ordered In0.5Ga0.5Sb (space group R-3m)
functional: DFT-r2SCAN
near-Fermi-level density of states (DOS, window half-width ≈ 0.2 eV): 0.578 states/eV per atom
average Fermi velocity: 8.820 10⁵ m/s